Calculated properties

C26H12S8 [P-1] / rVV10 / longest distance from S to its first shell of neighbours: 1.774 Å
LiSeAsS [Cm], biaxially strained by -1% in the (100) plane / hybrid DFT (HSE06) / longest distance from S to its first shell of neighbours: 2.176 Å
Mo2S3 [P21/m], +0.5% strain applied along the [010] axis / DFT (r2SCAN) / longest distance from S to its first shell of neighbours: 2.694 Å
CsGeTaS5 [P-1] / DFT (r2SCAN) / longest distance from S to its first shell of neighbours: 2.601 Å
Pd3S [Cmcm], -1.5% strain applied along the [100] axis / DFT (r2SCAN) / longest distance from S to its first shell of neighbours: 2.364 Å / mean transverse strain: 0.720 %
orpiment (As2S3) [P21/c], +2% biaxial strain in the (010) plane / r2SCAN+D3(BJ) / longest distance from S to its first shell of neighbours: 2.304 Å / strain normal to the (010) plane: -0.942 %
AgCNS [C2/c], -1.5% uniaxial strain along [100] / DFT (r2SCAN) / longest distance from S to its first shell of neighbours: 1.638 Å / mean transverse strain: 0.667 %
Cd2Zn4STe2Se3 [Cm], biaxially strained by -2% in the (001) plane / hybrid DFT (HSE06) / longest distance from S to its first shell of neighbours: 2.543 Å / strain normal to the (001) plane: 1.454 %
CdHg3STe3 [Amm2], biaxially strained by +2% in the (001) plane / DFT (r2SCAN) / longest distance from S to its first shell of neighbours: 2.660 Å / strain normal to the (001) plane: -2.965 %
Ba2YInAg2S2Se4 [C2/m], +1.5% strain applied along the [100] axis / hybrid DFT (HSE06) / longest distance from S to its first shell of neighbours: 3.148 Å / mean transverse strain: -0.338 %
C28H26N4S4 [P-1], at 4.5 GPa / r2SCAN+D3(BJ) / longest distance from S to its first shell of neighbours: 1.745 Å / change in volume: -18.16 %
Sc3SiS2 [Immm], biaxially strained by +0.5% in the (001) plane / DFT (r2SCAN) / longest distance from S to its first shell of neighbours: 2.669 Å / strain normal to the (001) plane: -0.295 %
NbWS2Se2 [Pm], biaxially strained by +1.6% in the (001) plane / r2SCAN+D3(BJ) / longest distance from S to its first shell of neighbours: 2.450 Å / strain normal to the (001) plane: -0.557 %
C10H20N6NiO8S2 [P-1] / rVV10 / longest distance from S to its first shell of neighbours: 1.735 Å
MoReS4 [P21/m], at 4 GPa / r2SCAN+D3(BJ) / longest distance from S to its first shell of neighbours: 2.486 Å / change in volume: -6.594 %
Cd4HgS4Te [Cm], +0.8% biaxial strain in the (001) plane / hybrid DFT (HSE06) / longest distance from S to its first shell of neighbours: 2.584 Å / strain normal to the (001) plane: -0.995 %
Mn2TiS4 [Cm], -0.8% biaxial strain in the (001) plane / DFT (r2SCAN) / longest distance from S to its first shell of neighbours: 2.640 Å / strain normal to the (001) plane: 0.674 %
AgCuS [Cmcm] / DFT (r2SCAN) / longest distance from S to its first shell of neighbours: 2.440 Å
C4H9PO4S [Pc], +1% strain applied along the [001] axis / r2SCAN+D3(BJ) / longest distance from S to its first shell of neighbours: 1.803 Å / mean transverse strain: -0.309 %
PdS6Br2 [P-1], +0.5% strain applied along the [001] axis / r2SCAN+rVV10 / longest distance from S to its first shell of neighbours: 2.296 Å / mean transverse strain: -0.185 %
C26H10F4S4 [P21/c], at 0.5 GPa / r2SCAN+D3(BJ) / longest distance from S to its first shell of neighbours: 1.760 Å / change in volume: -3.402 %
Cd3Hg2S5 [Imm2], biaxially strained by +0.75% in the (001) plane / hybrid DFT (HSE06) / longest distance from S to its first shell of neighbours: 2.569 Å / strain normal to the (001) plane: -1.101 %
thiourea (CH4N2S) phase VI, at 2 GPa / r2SCAN+D3(BJ) / longest distance from S to its first shell of neighbours: 1.708 Å / change in volume: -10.26 %
Sc4S3 [Cmmm] / DFT (r2SCAN) / longest distance from S to its first shell of neighbours: 2.575 Å
C6Cl2N4S2 [P21/c], at 2 GPa / HSE06+D3 / longest distance from S to its first shell of neighbours: 1.580 Å / change in volume: -12.35 %
Hf3SSe3Te2 [Cm], biaxially strained by +0.8% in the (100) plane / r2SCAN+D3(BJ) / longest distance from S to its first shell of neighbours: 2.536 Å / strain normal to the (100) plane: -0.778 %
Al8C2S7O [Cm], biaxially strained by +0.75% in the (010) plane / hybrid DFT (HSE06) / longest distance from S to its first shell of neighbours: 2.402 Å / strain normal to the (010) plane: -0.378 %
Pb5SnS6 [P2/m], at 3 GPa / DFT (r2SCAN) / longest distance from S to its first shell of neighbours: 2.960 Å / change in volume: -4.604 %
Ta5S8 [C2/m], at 1.5 GPa / r2SCAN+D3(BJ) / longest distance from S to its first shell of neighbours: 2.526 Å / change in volume: -1.887 %
monoclinic Cu2SiS3 [Cc], at 5 GPa / hybrid DFT (HSE06) / longest distance from S to its first shell of neighbours: 2.308 Å / change in volume: -5.408 %
In3S4 [Cmmm], -1% strain applied along the [010] axis / DFT (r2SCAN) / longest distance from S to its first shell of neighbours: 2.741 Å / mean transverse strain: 0.280 %
PtNb2S4Se2 [C2/m], biaxially strained by -2.4% in the (010) plane / r2SCAN+D3(BJ) / longest distance from S to its first shell of neighbours: 2.571 Å / strain normal to the (010) plane: 0.684 %